We ran r2SCAN molecular dynamics on the boron recoil atom in boron nitride (BN) (hexagonal BN structure, atom with 3 N neighbours, 192 atoms at 0 K, lattice from r2SCAN+rVV10, recoil direction [1 -0.49 -0.51 -0.02] (31° from a bond), passing 0.1 Å from the B atom 2.5 Å along the path, one run with a 67.5 eV recoil) and found that its PKA displacement magnitude Δr(t = 258.15 fs) is 1.03 Å.

We ran ωB97M-V with measured sublimation enthalpies on the reaction Ir(hfac)(CO)2(g) + HCOOH(g) → Ir(s) + 2 CF3CHO(g) + 4 CO(g) + 1/2 H2(g) (hfac: hexafluoroacetylacetonate) (remark: this method missed its lab check) and found that its ΔH_r at 298 K is 2.76 eV.

We ran PBEsol ΔSCF on r2SCAN+rVV10 geometries on an N atom (bonded to 2 C and Zr, and to Si of the surface) of intact adsorbed Zr(NMe2)4 on Si(100)-(2×1) with the dangling bond of every dimer atom saturated by one F (surface coverage 0.85 nm⁻²) (remark: its lab check passed, but had no case like this; at best metastable, as a reacted form is lower) and found that its BE(N 1s) relative to E_vac of the surface prior to adsorption (single-line experimental calibration) is 405.06 eV.

We ran HSE06 on r2SCAN geometries on an O atom (bonded to 1 In and 3 Zn; 3.33 Å from the defect) at an O vacancy (charge 0; the missing O was bonded to 3 In and 2 Zn; nearest metals Zn at 1.6 Å, In at 1.9 Å, In at 2.4 Å, Zn at 2.4 Å and In at 2.7 Å) in amorphous InZnO_x (In/Zn = 1/2) (remark: such values missed their lab check; a learned potential made the glass; includes a lasting rearrangement of the glass) and found that its C_Q (e²qQ/h) of ¹⁷O is -1.25 MHz.

We ran LDA on polar o-ZrO₂ co-doped on the cation sublattice with Ca (6.25%) and Mo (6.25%) (0 GPa, one Zr₂₈Ca₂Mo₂O₆₄ quasirandom supercell, spatially uniform +P to −P switching, tetragonal pathway) (remark: the same calculation in r2SCAN+rVV10 missed its lab check; probably an upper bound; real films switch at far lower fields) and found that its homogeneous-switching coercive field from the path's steepest slope, forward is 9.6 MV/cm and its intrinsic coercive field from the maximum slope of the switching path, backward is 10.1 MV/cm.

When B on Si's site next to interstitial K in α-quartz SiO2 (P3221) (charge +1, spin 1/2, about C1 symmetry) is calculated with PBEsol on HSE06 geometries, the total spin population on the B atoms is 0.00 electrons, the total spin population on the K atoms is 0.00 electrons, the total spin population on the O atoms is 1.01 electrons and the total spin population on the Si atoms is -0.01 electrons.

When a freestanding 0.39 nm thick membrane with (0001) surface orientation, made of Al₃Ir (P6₃/mmc) (3-layer slab, Al-terminated on both sides, surface layer 1.32 Å above the next Al/Ir layer before relaxation) is calculated with PBEsol on rescaled r2SCAN geometries (remark: run without spin, though it may be magnetic), the DOS at E_F is 1.95 states/(eV atom).

When an O atom (bonded to 1 Ga and 2 Zn; 3.13 Å from the defect) at an O vacancy (charge 0; the missing O was bonded to 1 Ga and 2 Zn; nearest metals Zn at 1.3 Å, Ga at 1.6 Å, Zn at 2.2 Å, Zn at 3.4 Å and Ga at 3.4 Å) in amorphous GaZnO_x (Ga/Zn = 1/2) is calculated with r2SCAN (remark: such values missed their lab check; a learned potential made the glass), the C_Q (e²qQ/h) of ¹⁷O is 4.58 MHz and the η_Q is 0.20.